Computed values

SrYMnS4 (P-1)
functional: r2SCAN shifted to the HSE06 gap
refractive index n for 589 nm light polarised at 15° to the c axis: 2.29
principal refractive index at 589 nm (31° from b): 2.67
refractive index (589 nm, nearly ⊥ bc plane): 2.99